First-principles data

According to DFT (PBE), the (112̄0) facet of AuInSn (space group P3m1) (thickness t = 5.6 Å) has a density of states within about 0.2 eV of the Fermi level of 0.592 states/eV per atom.
At the DFT (PBE) level, the (100) surface of orthorhombic PdSe2 (space group Pbca) (9.5 Å film) shows a density of states within about 0.2 eV of the Fermi level of 0.422 states/eV per atom.
According to DFT (PBE), CuAl₃ (space group P4/mmm) (remark: doubtful: the k-mesh, or the interpolation on it, may be too coarse) has a density of states within about 0.2 eV of the Fermi level of 0.293 states/eV per atom.
According to RPBE, a film, in (0001) orientation, of Zn (roughly 7 Å in thickness, outermost Zn sites occupied by Al) has a density of states within about 0.2 eV of the Fermi level of 0.514 states/eV per atom.